Calculated properties

formula	space group	method	result
BaCaZr2O6	P4/mmm, #123	r2SCAN	density of states effective mass for electrons 1.5 mₑ; 300 K effective density of conduction-band states N_C 4.4e+19 cm^-3; energy difference between the first and second conduction bands 0.00 eV; hole mass 2.0 mₑ; hole density-of-states effective mass 6.1 mₑ; effective valence band density of states (300 K) 3.7e+20 cm^-3
reppiaite (Mn5V2O8(OH)4)	-	r2SCAN+U	density of states effective mass for electrons 16 mₑ; 300 K effective density of conduction-band states N_C 1.6e+21 cm^-3; splitting between the lowest CB and the next like-spin CB 0.00 eV; hole density-of-states effective mass 15 mₑ; effective valence band density of states (300 K) 1.5e+21 cm^-3; spacing between the uppermost valence band and the next one of like spin 0.18 eV
KNa2AsO4	Pmn21	r2SCAN	density of states effective mass for electrons 0.47 mₑ; 300 K effective density of conduction-band states N_C 8.1e+18 cm^-3; energy difference between the first and second conduction bands 2.01 eV; hole mass 12 mₑ; hole density-of-states effective mass 15 mₑ; effective valence band density of states (300 K) 1.5e+21 cm^-3
perovskite EuFeO3	-	r2SCAN+U	density of states effective mass for electrons 8.6 mₑ; 300 K effective density of conduction-band states N_C 6.4e+20 cm^-3; splitting between the lowest CB and the next like-spin CB 0.00 eV; E_CBM(opposite spin) − E_CBM 2.51 eV; hole mass 2.0 mₑ; hole density-of-states effective mass 1.5 mₑ
Cs4Au2BiAs	Amm2, #38	r2SCAN+rVV10	density of states effective mass for electrons 0.76 mₑ; 300 K effective density of conduction-band states N_C 1.7e+19 cm^-3; energy difference between the first and second conduction bands 0.71 eV; hole mass 1.6 mₑ; hole density-of-states effective mass 1.6 mₑ; effective valence band density of states (300 K) 5.1e+19 cm^-3
C16H14Cl2N2O2	P-1, #2	r2SCAN+rVV10	density of states effective mass for electrons 3.9 mₑ; 300 K effective density of conduction-band states N_C 1.9e+20 cm^-3; energy difference between the first and second conduction bands 1.39 eV; hole mass 9.3 mₑ; hole density-of-states effective mass 13 mₑ; effective valence band density of states (300 K) 1.2e+21 cm^-3
Li2SrTiS4	I-42m, #121	r2SCAN	density of states effective mass for electrons 3.4 mₑ; 300 K effective density of conduction-band states N_C 1.6e+20 cm^-3; energy difference between the first and second conduction bands 0.09 eV; hole mass 0.98 mₑ; hole density-of-states effective mass 0.92 mₑ; effective valence band density of states (300 K) 2.2e+19 cm^-3
BiCuS2	Pm, #6	r2SCAN	density of states effective mass for electrons 0.75 mₑ; 300 K effective density of conduction-band states N_C 1.6e+19 cm^-3; energy difference between the first and second conduction bands 1.33 eV; hole mass 0.81 mₑ; hole density-of-states effective mass 1.8 mₑ; effective valence band density of states (300 K) 5.8e+19 cm^-3
KGa2UCl8	P2/m, #10	r2SCAN+rVV10	density of states effective mass for electrons 21 mₑ; 300 K effective density of conduction-band states N_C 2.5e+21 cm^-3; splitting between the lowest CB and the next like-spin CB 0.00 eV; hole mass 4.6 mₑ; effective hole mass in the layer plane 4.2 mₑ; hole density-of-states effective mass 4.9 mₑ
C12H12HgI2N2	P-1	r2SCAN+rVV10	density of states effective mass for electrons 5.7 mₑ; 300 K effective density of conduction-band states N_C 3.4e+20 cm^-3; energy difference between the first and second conduction bands 0.22 eV; hole mass 7.8 mₑ; hole density-of-states effective mass 6.0 mₑ; effective valence band density of states (300 K) 3.7e+20 cm^-3
NaAgF6	R-3, #148	r2SCAN	density of states effective mass for electrons 37 mₑ; 300 K effective density of conduction-band states N_C 5.6e+21 cm^-3; energy difference between the first and second conduction bands 0.01 eV; hole mass 4.6 mₑ; hole density-of-states effective mass 16 mₑ; effective valence band density of states (300 K) 1.6e+21 cm^-3
K3Al2H9	P63/mmc	r2SCAN	density of states effective mass for electrons 0.95 mₑ; 300 K effective density of conduction-band states N_C 2.3e+19 cm^-3; energy difference between the first and second conduction bands 0.00 eV; hole mass 1.4 mₑ; hole density-of-states effective mass 3.0 mₑ; effective valence band density of states (300 K) 1.3e+20 cm^-3
Li8CrS6	P6_3cm, #185	r2SCAN	density of states effective mass for electrons 16 mₑ; 300 K effective density of conduction-band states N_C 1.5e+21 cm^-3; splitting between the lowest CB and the next like-spin CB 0.00 eV; E_CBM(opposite spin) − E_CBM 0.84 eV; hole mass 2.2 mₑ; hole density-of-states effective mass 2.6 mₑ
C12H25NO5	P1, #1	r2SCAN+rVV10	density of states effective mass for electrons 7.4 mₑ; 300 K effective density of conduction-band states N_C 5e+20 cm^-3; energy difference between the first and second conduction bands 0.54 eV; hole mass 3.6 mₑ; hole density-of-states effective mass 5.4 mₑ; effective valence band density of states (300 K) 3.1e+20 cm^-3
Ag2MnSiS4	I-42m, #121	r2SCAN	density of states effective mass for electrons 0.44 mₑ; 300 K effective density of conduction-band states N_C 7.3e+18 cm^-3; splitting between the lowest CB and the next like-spin CB 0.55 eV; hole mass 2.1 mₑ; hole density-of-states effective mass 5.0 mₑ; effective valence band density of states (300 K) 2.8e+20 cm^-3
Li3PaSn2Te6	C2/m, #12	r2SCAN+rVV10	density of states effective mass for electrons 18 mₑ; 300 K effective density of conduction-band states N_C 1.8e+21 cm^-3; energy difference between the first and second conduction bands 0.04 eV; hole mass 0.44 mₑ; hole density-of-states effective mass 0.83 mₑ; effective valence band density of states (300 K) 1.9e+19 cm^-3